Simulation summary

* Sn2Cu2Ba (space group C2/m): DFT (r2SCAN) absorption of a small sphere in water (400 to 700 nm) 16 μm²/μm³, absorption of a small sphere in water (700 to 1350 nm) 7.1 μm²/μm³
* SnPt2Mg2 (space group Immm): DFT (r2SCAN) reflectance (450 nm) 38 %, reflectance (550 nm) 49 %, reflectance (633 nm) 56 %, reflectance (650 nm) 56 %